amorphous form of InGaZnO4, O atom (of those within 4 Å) whose 1s level changes most at interstitial H (charge -1) / r2SCAN ΔSCF (remark: not checked against measurements; a learned potential made the glass; some sites aren't minima in HSE06; some sites include a lasting rearrangement of the glass; most sites probably have a lower form) / 1σ spread of the O 1s core-level binding-energy shift over 63 sites 0.45 eV